Calculated properties

crystal  space group  case  functional  cell volume per atom [A^3/atom]
Al3CoGe2Sc3  P-62m, hexagonal  +1.5% biaxial strain in the (10-10) plane  DFT-LDA  16.2
BaZrV2O8  P-3m1  -  r²SCAN+rVV10  16.5